DFT results

Q: What does hybrid DFT (HSE06) give for the Nb5Ru3 (1 1 0) surface (space group P4/mmm) (6.7-Å-thick slab) (remark: doubtful: it includes the strain energy of another functional's geometry)?
A: The surface energy σ is 2.44 J/m^2.